r²SCAN+rVV10 run on a shorted capacitor of polar (Pca21) ZrO2 (001) between N-ended VN(111) electrodes, 8 cation planes thick, rock-salt VN strained to fit the film, abrupt single-domain model, polarization counted from cubic fluorite, at the interface that the polarization points away from (remark: not checked against measurements; the electrode is strained by up to 5.0%; an electrode reconstructed; the film reconstructed here) finished: distance from the film's outermost cations to the electrode's first plane = 3.36 Å, buckling of the electrode's first plane = 2.23 Å, Bader charge of the nearer half of the electrode = 1.53 e/nm², mean Bader charge of the film's outermost O = -1.22 e, greatest height of the film's O beyond its outermost cations = 1.38 Å
r²SCAN+rVV10 run on wurtzite Al0.67Sc0.33N(0001) film sandwiched between two Ir(111) electrodes under short-circuit boundary conditions, 8 cation planes thick, ordered alloy with zigzag chains of the rarer cation, fcc Ir strained to fit the film, abrupt single-domain model, at the interface that the polarization points toward (remark: not checked against measurements) finished: distance from the film's outermost cations to the electrode's first plane = 2.40 Å, buckling of the electrode's first plane = 0.17 Å, Bader charge of the nearer half of the electrode = -5.16 e/nm², mean Bader charge of the film's outermost N = -2.18 e, greatest height of the film's N beyond its outermost cations = -0.33 Å
r²SCAN+rVV10 run on shorted SrRuO3(001)/BaTiO3(001)/SrRuO3(001) MFM stack (tetragonal P4mm ferroelectric, RuO2 electrode termination), 17 cation planes thick, ending in BaO, cubic perovskite SrRuO3 strained to fit the film, abrupt single-domain model, with Sr in place of all the outermost cations at its top interface, polarized away from the top interface, at the interface that the polarization points away from (remark: not checked against measurements) finished: distance from the film's outermost cations to the electrode's first plane = 2.01 Å, buckling of the electrode's first plane = 0.03 Å, Bader charge of the nearer half of the electrode = -1.26 e/nm², mean Bader charge of the film's outermost O = -1.16 e, greatest height of the film's O beyond its outermost cations = 0.06 Å
r²SCAN+rVV10 run on a shorted capacitor of wurtzite GaN (0001) between W(110) electrodes, 8 cation planes thick, bcc W strained to fit the film, single domain, at the interface that the polarization points away from (remark: not checked against measurements; an interface reacted) finished: distance from the film's outermost cations to the electrode's first plane = 2.42 Å, buckling of the electrode's first plane = 0.35 Å, Bader charge of the nearer half of the electrode = 7.37 e/nm², mean Bader charge of the film's outermost N = -1.51 e, greatest height of the film's N beyond its outermost cations = 2.56 Å
r²SCAN+rVV10 run on wurtzite Al0.67Sc0.33N(0001) film sandwiched between two Al(111) electrodes under short-circuit boundary conditions, 8 cation planes thick, ordered alloy with zigzag chains of the rarer cation, fcc Al strained to fit the film, abrupt single-domain model, with 1/3 F added for each outermost cation at its top interface, polarized toward the top interface, at the interface that the polarization points away from (remark: not checked against measurements; an electrode reconstructed) finished: distance from the film's outermost cations to the electrode's first plane = 2.58 Å, buckling of the electrode's first plane = 0.86 Å, Bader charge of the nearer half of the electrode = 5.54 e/nm², mean Bader charge of the film's outermost N = -2.29 e, greatest height of the film's N beyond its outermost cations = 0.56 Å
r²SCAN+rVV10 run on a shorted capacitor of tetragonal (P4mm) BaTiO3 (001) between Au(001) electrodes, 16 cation planes thick, ending in TiO2 below and BaO above, fcc Au strained to fit the film, abrupt single-domain model, polarized toward the top interface, at the interface that the polarization points away from (remark: not checked against measurements) finished: distance from the film's outermost cations to the electrode's first plane = 2.52 Å, buckling of the electrode's first plane = 0.00 Å, Bader charge of the nearer half of the electrode = 0.73 e/nm², mean Bader charge of the film's outermost O = -1.20 e, greatest height of the film's O beyond its outermost cations = 0.14 Å
r²SCAN+rVV10 run on a shorted capacitor of polar (Pca21) Hf0.5Zr0.5O2 (001) between Mo(110) electrodes, 8 cation planes thick, ordered alloy, bcc Mo strained to fit the film, abrupt single-domain model, polarization counted from cubic fluorite, with 1/6 O added for each outermost cation at its top interface, polarized toward the top interface, at the interface that the polarization points away from (remark: not checked against measurements) finished: distance from the film's outermost cations to the electrode's first plane = 2.79 Å, buckling of the electrode's first plane = 0.29 Å, Bader charge of the nearer half of the electrode = 3.05 e/nm², mean Bader charge of the film's outermost O = -1.24 e, greatest height of the film's O beyond its outermost cations = 1.48 Å
r²SCAN+rVV10 run on capacitor at V = 0 (film: wurtzite ZnO (0001), both electrodes: NiSi2 (111) with Si termination), 8 cation planes thick, fluorite-type NiSi2 strained to fit the film, abrupt single-domain model, at the interface that the polarization points toward (remark: not checked against measurements) finished: distance from the film's outermost cations to the electrode's first plane = 2.21 Å, buckling of the electrode's first plane = 0.01 Å, Bader charge of the nearer half of the electrode = -0.94 e/nm², mean Bader charge of the film's outermost O = -1.25 e, greatest height of the film's O beyond its outermost cations = -0.68 Å
r²SCAN+rVV10 run on a shorted capacitor of polar (Pca21) Hf0.5Zr0.5O2 (111) between Ru(0001) electrodes, 6 cation planes thick, ordered alloy, hcp Ru strained to fit the film, abrupt single-domain model, polarization counted from cubic fluorite, with 1/4 O added for each outermost cation at its top interface, polarized toward the top interface, at the interface that the polarization points toward (remark: not checked against measurements) finished: distance from the film's outermost cations to the electrode's first plane = 2.90 Å, buckling of the electrode's first plane = 0.16 Å, Bader charge of the nearer half of the electrode = 1.27 e/nm², mean Bader charge of the film's outermost O = -1.25 e, greatest height of the film's O beyond its outermost cations = 1.37 Å
r²SCAN+rVV10 run on zero-bias MIM junction of FE Hf0.5Zr0.5O2(001) (Pca2_1) with W(110) on both sides, 8 cation planes thick, ordered alloy, bcc W strained to fit the film, abrupt single-domain model, polarization counted from cubic fluorite, with 1 O added for each outermost cation at its top interface, polarized toward the top interface, at the interface that the polarization points away from (remark: not checked against measurements) finished: distance from the film's outermost cations to the electrode's first plane = 2.78 Å, buckling of the electrode's first plane = 0.22 Å, Bader charge of the nearer half of the electrode = 3.23 e/nm², mean Bader charge of the film's outermost O = -1.26 e, greatest height of the film's O beyond its outermost cations = 1.47 Å
r²SCAN+rVV10 run on short-circuited capacitor of tetragonal P4mm BaTiO3(001) with Co-terminated CoAl(001) electrodes, 16 cation planes thick, ending in TiO2 below and BaO above, CsCl-type CoAl strained to fit the film, abrupt single-domain model, polarized toward the top interface, at the interface that the polarization points away from (remark: not checked against measurements) finished: distance from the film's outermost cations to the electrode's first plane = 1.95 Å, buckling of the electrode's first plane = 0.00 Å, Bader charge of the nearer half of the electrode = 1.69 e/nm², mean Bader charge of the film's outermost O = -1.21 e, greatest height of the film's O beyond its outermost cations = 0.08 Å
r²SCAN+rVV10 run on zero-bias MIM junction of FE Hf0.5Zr0.5O2(001) (Pca2_1) with Cu(111) on both sides, 8 cation planes thick, ordered alloy, fcc Cu strained to fit the film, abrupt single-domain model, polarization counted from cubic fluorite, at the interface that the polarization points toward (remark: not checked against measurements; the film reconstructed here) finished: distance from the film's outermost cations to the electrode's first plane = 2.57 Å, buckling of the electrode's first plane = 0.48 Å, Bader charge of the nearer half of the electrode = -1.90 e/nm², mean Bader charge of the film's outermost O = -1.28 e, greatest height of the film's O beyond its outermost cations = 0.45 Å
r²SCAN+rVV10 run on a shorted capacitor of wurtzite ZnO (0001) between Rh(111) electrodes, 8 cation planes thick, fcc Rh strained to fit the film, abrupt single-domain model, at the interface that the polarization points toward (remark: not checked against measurements) finished: distance from the film's outermost cations to the electrode's first plane = 2.32 Å, buckling of the electrode's first plane = 0.07 Å, Bader charge of the nearer half of the electrode = -1.55 e/nm², mean Bader charge of the film's outermost O = -1.24 e, greatest height of the film's O beyond its outermost cations = -0.70 Å
r²SCAN+rVV10 run on slab of hexagonal wurtzite Al0.67Sc0.33N(0001) in contact on both sides with the (0001) surface of short-circuited ruthenium electrodes, 6 cation planes thick, ordered alloy with zigzag chains of the rarer cation, hcp Ru strained to fit the film, abrupt single-domain model, at the interface that the polarization points toward (remark: not checked against measurements) finished: distance from the film's outermost cations to the electrode's first plane = 2.54 Å, buckling of the electrode's first plane = 0.17 Å, Bader charge of the nearer half of the electrode = -4.26 e/nm², mean Bader charge of the film's outermost N = -2.20 e, greatest height of the film's N beyond its outermost cations = -0.45 Å
r²SCAN+rVV10 run on a shorted capacitor of tetragonal (P4mm) BaTiO3 (001) between NiO2-ended LaNiO3(001) electrodes, 17 cation planes thick, ending in BaO, cubic perovskite LaNiO3 strained to fit the film, abrupt single-domain model, at the interface that the polarization points away from (remark: not checked against measurements) finished: distance from the film's outermost cations to the electrode's first plane = 2.02 Å, buckling of the electrode's first plane = 0.22 Å, Bader charge of the nearer half of the electrode = -1.23 e/nm², mean Bader charge of the film's outermost O = -1.17 e, greatest height of the film's O beyond its outermost cations = 0.04 Å
r²SCAN+rVV10 run on MFM capacitor at 0 V (ferroelectric: tetragonal P4mm PbTiO3 (001), both electrodes: Pt (001)), 17 cation planes thick, ending in PbO, at -3% biaxial strain, fcc Pt strained to fit the film, abrupt single-domain model, at the interface that the polarization points toward (remark: not checked against measurements) finished: distance from the film's outermost cations to the electrode's first plane = 2.72 Å, buckling of the electrode's first plane = 0.18 Å, Bader charge of the nearer half of the electrode = -2.50 e/nm², mean Bader charge of the film's outermost O = -1.16 e, greatest height of the film's O beyond its outermost cations = -0.67 Å
r²SCAN+rVV10 run on shorted capacitor of wurtzite Al0.67Sc0.33N (0001) on Pt(111) and under Ti-ended TiN(111), 8 cation planes thick, ordered alloy with zigzag chains of the rarer cation, fcc Pt and rock-salt TiN strained to fit the film, abrupt single-domain model, polarized away from the top interface, at the interface that the polarization points toward (remark: not checked against measurements; the top electrode is strained by up to 5.6%) finished: distance from the film's outermost cations to the electrode's first plane = 2.40 Å, buckling of the electrode's first plane = 0.09 Å, Bader charge of the nearer half of the electrode = -5.48 e/nm², mean Bader charge of the film's outermost N = -2.18 e, greatest height of the film's N beyond its outermost cations = -0.50 Å
r²SCAN+rVV10 run on wurtzite Al0.67Sc0.33N(0001) film sandwiched between two Rh(110) electrodes under short-circuit boundary conditions, 8 cation planes thick, ordered alloy with zigzag chains of the rarer cation, fcc Rh strained to fit the film, abrupt single-domain model, at the interface that the polarization points away from (remark: not checked against measurements; the electrode is strained by up to 5.0%) finished: distance from the film's outermost cations to the electrode's first plane = 2.38 Å, buckling of the electrode's first plane = 0.12 Å, Bader charge of the nearer half of the electrode = 1.08 e/nm², mean Bader charge of the film's outermost N = -1.89 e, greatest height of the film's N beyond its outermost cations = 0.63 Å
r²SCAN+rVV10 run on MFM capacitor at V = 0 (film: Pca21 HfO2 (001), both electrodes: TiN (111) with Ti termination), 8 cation planes thick, rock-salt TiN strained to fit the film, abrupt single-domain model, polarization counted from cubic fluorite, at the interface that the polarization points toward (remark: not checked against measurements) finished: distance from the film's outermost cations to the electrode's first plane = 2.59 Å, buckling of the electrode's first plane = 0.25 Å, Bader charge of the nearer half of the electrode = 4.06 e/nm², mean Bader charge of the film's outermost O = -1.34 e, greatest height of the film's O beyond its outermost cations = 1.38 Å
r²SCAN+rVV10 run on a shorted capacitor of tetragonal (P4mm) KNbO3 (001) between TiN(001) electrodes, 17 cation planes thick, ending in KO, rock-salt TiN strained to fit the film, abrupt single-domain model, polarity named as it started, at the interface that the polarization points away from (remark: not checked against measurements; the electrode is strained by up to 6.0%; the film lost most of its polarization as it relaxed) finished: distance from the film's outermost cations to the electrode's first plane = 2.67 Å, buckling of the electrode's first plane = 0.89 Å, Bader charge of the nearer half of the electrode = 3.03 e/nm², mean Bader charge of the film's outermost O = -1.21 e, greatest height of the film's O beyond its outermost cations = 0.38 Å
r²SCAN+rVV10 run on MFM capacitor at V = 0 (film: Pca21 Hf0.5Zr0.5O2 (001), both electrodes: TiC (111) with Ti termination), 8 cation planes thick, ordered alloy, rock-salt TiC strained to fit the film, abrupt single-domain model, polarization counted from cubic fluorite, at the interface that the polarization points away from (remark: not checked against measurements; the film became distorted at an interface) finished: distance from the film's outermost cations to the electrode's first plane = 2.81 Å, buckling of the electrode's first plane = 0.17 Å, Bader charge of the nearer half of the electrode = 6.10 e/nm², mean Bader charge of the film's outermost O = -1.40 e, greatest height of the film's O beyond its outermost cations = 1.62 Å
r²SCAN+rVV10 run on capacitor at V = 0 (film: wurtzite GaN (0001), both electrodes: TaC (111) with C termination), 8 cation planes thick, rock-salt TaC strained to fit the film, single domain, at the interface that the polarization points away from (remark: not checked against measurements; an interface reacted) finished: distance from the film's outermost cations to the electrode's first plane = 0.83 Å, buckling of the electrode's first plane = 0.00 Å, Bader charge of the nearer half of the electrode = 7.32 e/nm², mean Bader charge of the film's outermost N = -1.50 e, greatest height of the film's N beyond its outermost cations = 2.21 Å
r²SCAN+rVV10 run on slab of hexagonal wurtzite Ga0.67Sc0.33N(0001) in contact on both sides with the (0001) surface of short-circuited titanium electrodes, 8 cation planes thick, ordered alloy with zigzag chains of the rarer cation, hcp Ti strained to fit the film, single domain, at the interface that the polarization points away from (remark: not checked against measurements; an electrode reconstructed; an interface reacted) finished: distance from the film's outermost cations to the electrode's first plane = 2.46 Å, buckling of the electrode's first plane = 1.19 Å, Bader charge of the nearer half of the electrode = 20.18 e/nm², mean Bader charge of the film's outermost N = -1.86 e, greatest height of the film's N beyond its outermost cations = 3.83 Å
r²SCAN+rVV10 run on capacitor at V = 0 (film: wurtzite GaN (0001), both electrodes: ZrN (111) with N termination), 8 cation planes thick, rock-salt ZrN strained to fit the film, abrupt single-domain model, at the interface that the polarization points toward (remark: not checked against measurements) finished: distance from the film's outermost cations to the electrode's first plane = 1.93 Å, buckling of the electrode's first plane = 0.00 Å, Bader charge of the nearer half of the electrode = -4.92 e/nm², mean Bader charge of the film's outermost N = -1.61 e, greatest height of the film's N beyond its outermost cations = -0.65 Å
r²SCAN+rVV10 run on CoSi2(001)/t-ZrO2(100)/CoSi2(001) capacitor (P42/nmc film, Si-terminated electrodes) under short-circuit boundary conditions, 8 cation planes thick, clamped to the polar phase's lattice, pseudocubic indices, fourfold axis in the plane along the polar phase's long axis, fluorite-type CoSi2 strained to fit the film, abrupt single-domain model, at the narrower of its two interfaces (remark: not checked against measurements; the film's middle turned polar; the film reconstructed here) finished: distance from the film's outermost cations to the electrode's first plane = 2.48 Å, buckling of the electrode's first plane = 0.11 Å, Bader charge of the nearer half of the electrode = 2.80 e/nm², mean Bader charge of the film's outermost O = -1.49 e, greatest height of the film's O beyond its outermost cations = 0.86 Å
r²SCAN+rVV10 run on slab of hexagonal wurtzite Al0.75Sc0.25N(0001) in contact on both sides with the (0001) surface of short-circuited hafnium electrodes, 8 cation planes thick, ordered alloy with zigzag chains of the rarer cation, hcp Hf strained to fit the film, single domain, at the interface that the polarization points away from (remark: not checked against measurements; an interface reacted) finished: distance from the film's outermost cations to the electrode's first plane = 2.28 Å, buckling of the electrode's first plane = 0.05 Å, Bader charge of the nearer half of the electrode = 16.88 e/nm², mean Bader charge of the film's outermost N = -2.09 e, greatest height of the film's N beyond its outermost cations = 3.56 Å
r²SCAN+rVV10 run on a shorted capacitor of polar (Pca21) HfO2 (001) between SrO-ended SrVO3(001) electrodes, 8 cation planes thick, cubic perovskite SrVO3 strained to fit the film, abrupt single-domain model, polarization counted from cubic fluorite, at the interface that the polarization points toward (remark: not checked against measurements; the electrode is strained by up to 7.2%) finished: distance from the film's outermost cations to the electrode's first plane = 2.31 Å, buckling of the electrode's first plane = 0.60 Å, Bader charge of the nearer half of the electrode = -1.37 e/nm², mean Bader charge of the film's outermost O = -1.34 e, greatest height of the film's O beyond its outermost cations = 0.25 Å
r²SCAN+rVV10 run on a shorted capacitor of tetragonal (P4mm) PbTiO3 (001) between SrO-ended SrRuO3(001) electrodes, 17 cation planes thick, ending in TiO2, cubic perovskite SrRuO3 strained to fit the film, abrupt single-domain model, with Zr in place of all the outermost cations at its top interface, polarized away from the top interface, at the interface that the polarization points away from (remark: not checked against measurements) finished: distance from the film's outermost cations to the electrode's first plane = 2.36 Å, buckling of the electrode's first plane = 0.27 Å, Bader charge of the nearer half of the electrode = 2.75 e/nm², mean Bader charge of the film's outermost O = -1.35 e, greatest height of the film's O beyond its outermost cations = 0.50 Å
r²SCAN+rVV10 run on wurtzite ZnO(0001) film sandwiched between two Al(111) electrodes under short-circuit boundary conditions, 8 cation planes thick, fcc Al strained to fit the film, single domain, at the interface that the polarization points toward (remark: not checked against measurements; an electrode reconstructed; an interface reacted; the film reconstructed here) finished: distance from the film's outermost cations to the electrode's first plane = 2.89 Å, buckling of the electrode's first plane = 1.64 Å, Bader charge of the nearer half of the electrode = 21.64 e/nm², mean Bader charge of the film's outermost O = -1.75 e, greatest height of the film's O beyond its outermost cations = 3.03 Å
r²SCAN+rVV10 run on slab of Pca2_1 Hf0.5Zr0.5O2(001) in contact on both sides with the Si face of short-circuited CoSi2(001) electrodes, 12 cation planes thick, ordered alloy, fluorite-type CoSi2 strained to fit the film, abrupt single-domain model, polarization counted from cubic fluorite, at the interface that the polarization points away from (remark: not checked against measurements; the electrode is strained by up to 5.1%) finished: distance from the film's outermost cations to the electrode's first plane = 2.85 Å, buckling of the electrode's first plane = 0.10 Å, Bader charge of the nearer half of the electrode = 4.17 e/nm², mean Bader charge of the film's outermost O = -1.50 e, greatest height of the film's O beyond its outermost cations = 1.22 Å
r²SCAN+rVV10 run on MFM capacitor at 0 V (ferroelectric: tetragonal P4mm PbTiO3 (001), both electrodes: Rh (001)), 17 cation planes thick, ending in PbO, fcc Rh strained to fit the film, abrupt single-domain model, at the interface that the polarization points toward (remark: not checked against measurements) finished: distance from the film's outermost cations to the electrode's first plane = 2.61 Å, buckling of the electrode's first plane = 0.08 Å, Bader charge of the nearer half of the electrode = -1.45 e/nm², mean Bader charge of the film's outermost O = -1.16 e, greatest height of the film's O beyond its outermost cations = -0.47 Å
r²SCAN+rVV10 run on MFM capacitor at V = 0 (film: Pca21 ZrO2 (001), both electrodes: WN (0001) with W termination), 8 cation planes thick, NiAs-type WN strained to fit the film, abrupt single-domain model, polarization counted from cubic fluorite, at the interface that the polarization points away from (remark: not checked against measurements; the electrode is strained by up to 6.8%; the film reconstructed here) finished: distance from the film's outermost cations to the electrode's first plane = 2.91 Å, buckling of the electrode's first plane = 0.14 Å, Bader charge of the nearer half of the electrode = 2.54 e/nm², mean Bader charge of the film's outermost O = -1.24 e, greatest height of the film's O beyond its outermost cations = 1.23 Å